Within PBEsol+U+V, Co4B6O13 (I-43m, cubic) (element: Co) is found to have an average Hubbard interaction ⟨U⟩ by the linear-response (LR) method of 7.23 eV, an average metal–ligand intersite Hubbard V from linear response of 1.02 eV and a d character of the VBM (PBEsol+U+V) of 9 %.
Within PBEsol+U+V, Na2CuNiF6 (P21/c) (element: Ni) is found to have an average Hubbard interaction ⟨U⟩ by the linear-response (LR) method of 7.64 eV, an average metal–ligand intersite Hubbard V from linear response of 1.07 eV and a d character of the VBM (PBEsol+U+V) of 27 %.
LaMn3V4O12 (Im-3) (element: Mn) was studied in PBEsol+U+V, where its average Hubbard interaction ⟨U⟩ by the linear-response (LR) method equals 7.55 eV, its average metal–ligand intersite Hubbard V from linear response equals 1.05 eV and its d character of the VBM (PBEsol+U+V) equals 39 %.
Within PBEsol+U+V, hollandite-type MnO2 (element: Mn) is found to have an average Hubbard interaction ⟨U⟩ by the linear-response (LR) method of 7.70 eV, an average metal–ligand intersite Hubbard V from linear response of 1.36 eV and a d character of the VBM (PBEsol+U+V) of 6 %.
Within PBEsol+U+V, CaMn3Tc4O12 (Im-3) (element: Tc) is found to have an average Hubbard interaction ⟨U⟩ by the linear-response (LR) method of 4.89 eV, an average metal–ligand intersite Hubbard V from linear response of 1.25 eV and a d character of the VBM (PBEsol+U+V) of 36 %.
Within PBEsol+U+V, Sr2MgRhO6 (I4/m, tetragonal) (element: Rh) is found to have an average Hubbard interaction ⟨U⟩ by the linear-response (LR) method of 5.91 eV, an average metal–ligand intersite Hubbard V from linear response of 1.51 eV and a d character of the VBM (PBEsol+U+V) of 0.00 %.